First-principles data

a polar o-phase (Pca21) Hf0.5Zr0.5O2 (001) film with 6 layers of metal ions and vacuum on both sides (polar along c, alternating Hf/Zr cation planes, 26 Å² surface cell with 1 NH3 added per face, faces named after the polarization direction as cut) was studied in LDA on r²SCAN+rVV10 geometries (remark: not checked against measurements; the film left that phase as it relaxed, and what it became depends on the search; rough, as the bare film leaves this phase), where its total-energy change on adsorption per NH3 added to the pristine slab (negative if stabilizing) equals -1.677 eV.
The reaction O-Mn(C5H5)* + H2O + H2O → O-Mn(OH)* + CpH + H2O (co-reactant's ligand exchange; following O-H* + MnCp2 → O-Mn(C5H5)* + CpH; the grafted Mn is bonded to one O and one OH of the surface) on α-cristobalite SiO2(101) with 4.9 single silanols per nm² (1.63 nm² cell) was studied in transition-state theory on RPBE//r²SCAN+rVV10 (remark: r2SCAN+rVV10 missed its lab check on barriers; a higher saddle may lie on the way; a second program differs on some of this step's energies; the reference surface isn't in its lowest form; the reference surface relaxed to a lower form), where its log10 k_ads→TS (k in s⁻¹) at 100 °C equals 2.6, its log10 k_ads→TS (k in s⁻¹) at 200 °C equals 4.7, its log10 k_ads→TS (k in s⁻¹) at 300 °C equals 6.1 and its log10 k_ads→TS (k in s⁻¹) at 400 °C equals 7.0.
Within PBE0-D3(BJ)//ωB97X-D3(BJ), gaseous IrO(acac)(cod) (acac: acetylacetonate, cod: 1,5-cyclooctadiene) (remark: strong spin-orbit coupling is left out) is found to have a singlet–triplet energy difference (singlet minus triplet) of 46.7 kJ/mol.
N_O in amorphous Ga-Zn oxide (Ga:Zn = 1:2) (oxygen site, original nearest neighbors: Ga 1.77 Å, Zn 1.90 Å, Zn 1.96 Å) was studied in r2SCAN meta-GGA (remark: a learned potential made the glass; not checked against measurements, and a related check on crystals missed; the RPA puts such levels lower in energy; one site in one model), where its E_c − ε(+/-) equals 0.63 eV.
the Co-decorated Σ3(112)/[1-10] STGB in fcc-Ir (replacing Ir, 5.52 solute atoms per nm²) was studied in r²SCAN + Landauer transport (remark: this method missed its lab check on pure metals' clean boundaries; the functionals differ widely on the added resistance; what a magnetic solute adds depends strongly on the functional; may not be converged), where its change in specific resistance relative to the clean grain boundary equals 0.196 fΩ m², its RA equals 0.771 fΩ m², its electron reflection coefficient R (mean) equals 60.6 % and its Landauer conductance divided by cross-sectional area equals 0.7866 ×10¹⁵ S/m².
Al(CH3)2Cp adsorbed on Al-terminated NiAl(100) was studied in detailed balance with unit sticking on optB88-vdW//rev-vdW-DF2 (remark: the same calculation in rev-vdW-DF2 missed its lab check on binding energies; an adsorbate's ring lies on the surface, and has nearly left its metal), where its log10 k_des(200 °C) in s⁻¹ equals -9.8, its log10 k_des(300 °C) in s⁻¹ equals -4.6 and its log10 k_des(400 °C) in s⁻¹ equals -0.9.
Within HSE06 ΔSCF on r²SCAN+rVV10 geometries, an O atom (in a molecule with no bond to the surface; bonded to C and Si; one of 3 alike) of intact adsorbed Si(nPr)(OMe)3 on Si3N4(0001) (β phase, NH2: 6.0 nm⁻², NH: 6.0 nm⁻²) (θ = 0.67 nm⁻²) (remark: its lab check passed, but had no case like this) is found to have an O 1s BE (vs. E_vac of the adsorbate-free surface, one-point calibration to experiment) of 537.37 eV.
Within ωB97M-V/SMD//B3LYP-D4, the second intermediate of the Si(OH)2F–OSi(OH)3 cluster (modelling SiO2) during hydrolytic cleavage of its Si–O bond in water (1 further explicit water, in pure water, associative path; at this point: adduct) is found to have a WBI(Si–O_leaving) of 0.35, an IAO net charge q(Si) of the central atom of 1.94 e and a leaving-oxygen IAO charge of -0.86 e.
Within r2SCAN meta-GGA, an O vacancy (charge +2) in amorphous-phase InGaZnO4 (remark: not checked against measurements; a learned potential made the glass; without the cell's charged background, about 0.2 eV higher per unit of positive charge; with the core hole its sign may differ; some sites include a lasting rearrangement of the glass) is found to have an average over 71 defect sites of the mean initial-state O 1s core-level binding-energy shift of O atoms within 4 Å of the defect, relative to the same atoms without the defect of 0.19 eV, a lowest of 71 per-site averages of the initial-state O 1s XPS binding energy shift for oxygen within 4 Å of the defect, with respect to the same atoms in its absence of -0.18 eV and a defect-induced change in the average initial-state 1s binding energy of the same oxygen atoms within 4 Å of the defect (maximum across 71 sites) of 0.44 eV.
A palladium interstitial (Pd_i) in cubic ZrN [Fm-3m, cubic] was studied in optB86b-vdW on r²SCAN geometries (remark: not checked against measurements; it pushes an atom of N off its site), where its solution energy of Pd relative to bulk Pd equals 8.22 eV.
Within r2SCAN meta-GGA, Mn on Nb's site in ferroelectric LiNbO3 [R3c] is found to have a Mn site-projected magnetic moment inside the PAW augmentation sphere, defect charge +1 of 1.37 Bohr magnetons, a Mn site-projected magnetic moment inside the PAW augmentation sphere, defect charge 0 of 2.11 Bohr magnetons, a Mn site-projected magnetic moment inside the PAW augmentation sphere, defect charge -1 of 2.76 Bohr magnetons, a Mn site-projected magnetic moment inside the PAW augmentation sphere, defect charge -2 of 3.62 Bohr magnetons and a Mn site-projected magnetic moment inside the PAW augmentation sphere, defect charge -3 of 4.32 Bohr magnetons.
Within rev-vdW-DF2, SiH3 adsorbed on Si-terminated CoSi2(111) precovered with 5.4 Co per nm² (1.12 nm² cell) (remark: this method missed its lab check on clean surfaces) is found to have an E_f (vs. SiH4(g), H2(g)) of -2.43 eV and a ΔΔE_ads vs. clean surface (positive = weaker binding) of -1.55 eV.
Within r2SCAN meta-GGA, H_O in a-InTaO (In:Ta = 5:1) (charge +1, with H bonded to In at 1.98 Å, Ta at 2.14 Å, In at 2.30 Å, and 2.66 Å from the nearest O) (remark: a learned potential made the glass; this method's wavenumbers just missed their lab check) is found to have a harmonic ν_max of H of 1258 cm^-1 and a H Bader charge of -0.53 e.
An ordered monolayer of the carboxylic acid C7H5F9O2 (R-COOH → RCOO* + H*, R = 1H,1H,2H,2H-perfluorohexyl, H* on a surface anion) on clean anatase TiO2(101) surface (coverage 2.07 molecules nm⁻², 2 per surface cell) was studied in r²SCAN+rVV10 on rev-vdW-DF2 geometries (remark: not checked against measurements), where its average reaction energy per adsorbate (uncoated surface and gas as reference, negative = favourable) equals -2.00 eV.
Within ωB97M-V/SMD//B3LYP-D4, the fifth transition state in the aqueous cleavage of the Si-Ge bond of SiF3-Ge(GeH3)3 (a cluster model of SiGe) by OH⁻ (3 further explicit waters, etchant at 1 mol/L, associative path; at this point: H transfer) is found to have an IAO net charge q(Si) of the central atom of 2.00 e and a leaving-germanium IAO charge of -0.30 e.
Within PBE0-D3(BJ)//ωB97X-D3(BJ), the gas-phase protolysis Sn(CH3)(NH2)3 + NH3 → Sn(NH2)4 + CH4 (remark: the same calculation in ωB97M-V missed its lab check on activation energies) is found to have an enthalpy barrier at 298 K with respect to the free reactants on the singlet potential energy surface of 139.6 kJ/mol.
A hydrogen–gallium defect pair (H_i–Ga_Al) in alpha-Al2O3 (most favourable atomic arrangement for each defect charge) was studied in r2SCAN meta-GGA (remark: not checked against measurements), where its trace of the relaxation volume tensor for q = -1, E_F at the VBM equals 7.9 Å³, its relaxation volume ΔV_rel of the -1 charge state, Fermi energy at the conduction band edge equals 0.0 Å³, its linear strain dependence of the formation energy under in-plane biaxial tension on (001), defect charge -1, Fermi level pinned at the valence band edge equals -432 meV/% and its strain coefficient of the formation energy for uniaxial stress along [100], tension positive, charge state q = -1, E_F = VBM equals -152 meV/%.
Within ωB97M-V/SMD//B3LYP-D4, the Ge–H oxidation reaction of Ge(GeH3)2(OH)-H (a model cluster for germanium) with the HO2⁻ ion in aqueous solution (+3 explicit H₂O, c(etchant) = 1 mol/L, stepwise oxidation, alternative to the most favorable path found) (remark: this method missed its lab check; rough, as a constrained structure stands in for a saddle; probably too high, as this functional overestimates saddles with a long O-O bond; ωB97M-V's barriers for Ge and SiGe are far above those from measured etch rates) is found to have an activation free energy at 25 °C (largest rise from the reactants or any earlier minimum) of 121.8 kJ/mol.
Within r2SCAN meta-GGA, an In atom (bonded to 6 O; 2.67 Å from the defect) at interstitial H (charge +1; as a hydroxyl; nearest metals Zn at 2.4 Å, Ga at 2.6 Å, In at 2.7 Å, Ga at 2.9 Å and Ga at 3.3 Å) in amorphous In-Ga-Zn-O (In:Ga:Zn = 1:4:1) (remark: such values missed their lab check, which had only other elements; a learned potential made the glass) is found to have a ¹¹⁵In C_Q of -65 MHz and a η_Q of 0.48.
the reaction Al(acac)(CH3)* → Al(acac)* + CH3* on Al-terminated Ni2Al3(10-11) (acac: acetylacetonate) was studied in harmonic transition-state theory on optB88-vdW//rev-vdW-DF2 (remark: the same calculation in rev-vdW-DF2 missed its lab check on barriers; only an estimate, as no saddle converged), where its log10(k_f/s⁻¹) at 200 °C equals 2.5, its log10(k_f/s⁻¹) at 300 °C equals 4.3, its log10(k_f/s⁻¹) at 400 °C equals 5.5 and its log10 of the reverse reaction rate per site in s⁻¹ at unit coverages and 300 °C equals 6.9.
Within HSE06 hybrid DFT, interstitial Ag in MgAl2O4 spinel [Fd-3m] (remark: a lower state may be missing; this method missed its lab check on levels) is found to have a zero-phonon transition energy for electron capture by the q = +2 defect of 5.76 eV, a relaxation energy for electron capture in charge state +2 of 1.23 eV, an average phonon energy for electron capture in charge state +2 of 83 meV, a S (Huang–Rhys, lower bound) for e⁻ capture at q = +2 of 14.9, a classical electron capture barrier ΔE_b (initial charge +2) of 4.16 eV and an emission peak energy for radiative electron capture in charge state +2 of 4.53 eV.
Within DFT-LDA, single-layer NbOI2 with the NbOI2 structure (at +4% strain along the metal-oxygen chain axis with the other axis held, in a form with the cell's two metals shifted opposite ways, on the polar form's lattice) (remark: not checked against measurements) is found to have an energy relative to the polar phase of 9.81 meV per 8-atom cell.
Within r2SCAN meta-GGA, interstitial Ar in monoclinic ZrO2 [P21/c] (remark: this charge state isn't settled) is found to have a Bader charge on Ar for defect charge state q = +4 of -0.03 e.
O-vacancy defect near the interface of an amorphous HfO2 film on amorphous SiO2 (model #2) (1.2 Å into the amorphous SiO2 from interface 1, total charge 0, reaction: Si-Si + HF → Si-F + H-Si) was studied in HSE06 + transition-state theory with a kT/h prefactor (remark: one path at one site in one model; an end point may not be fully relaxed; may include a change elsewhere in the stack; the reactants have a lower arrangement; not checked against measurements), where its decadic logarithm of the forward rate constant in 1/s, corrected for zero-point energy, at 125 °C equals -6.8 and its decadic logarithm of the forward rate constant in 1/s, corrected for zero-point energy, at 400 °C equals 1.5.